Simulation summary

1. RbCu4Se3 (space group P4/mmm): r2SCAN meta-GGA bulk elastic modulus 45 GPa
2. MgAg4Au (space group C2/m): r2SCAN meta-GGA volume per atom 17.4 Å³ per atom
3. tetragonal Cu<sub>7</sub>S<sub>4</sub>Tl (space group P4/n, tetragonal): r2SCAN with spin–orbit coupling SOC-induced valence-band spin splitting 0.00 meV, α (VB spin splitting) 0.00 eV Å, conduction band spin-splitting energy 0.00 meV, conduction-band spin-splitting constant α 0.00 eV Å
4. rhombohedral Nb<sub>4</sub>Se<sub>8</sub>Si (space group R3m, rhombohedral): r2SCAN meta-GGA average electron effective mass 0.97 mₑ
5. Ca2IrAuC (space group P4/mmm): r2SCAN meta-GGA ε<sub>2</sub>^inter(3 eV) 7.8, ε<sub>2</sub>^inter(5 eV) 3.8
6. monoclinic Br<sub>3</sub>CaLi (space group P2<sub>1</sub>/m, monoclinic): r2SCAN+rVV10 shifted to the HSE06 gap long-wavelength refractive index 1.74, ion-clamped dielectric constant 3.02, real part of the complex refractive index at 589 nm 1.77, long-wavelength birefringence 0.020, Δn at 589 nm 0.022, V<sub>d</sub> 37
7. monoclinic Ag<sub>4</sub>Se<sub>4</sub>Si (space group Cm, monoclinic): r2SCAN meta-GGA elastic modulus c<sub>11</sub> 64.8 GPa, elastic modulus c<sub>12</sub> 38.3 GPa, elastic modulus c<sub>13</sub> 35.0 GPa, elastic modulus c<sub>22</sub> 64.9 GPa, elastic modulus c<sub>23</sub> 35.0 GPa, elastic modulus c<sub>33</sub> 55.5 GPa
8. tetragonal CuPt<sub>5</sub>Zn<sub>4</sub> (space group P4/mmm, tetragonal): r2SCAN meta-GGA average QTAIM charge of Pt -0.62 e, average QTAIM charge of Cu 0.40 e, average QTAIM charge of Zn 0.67 e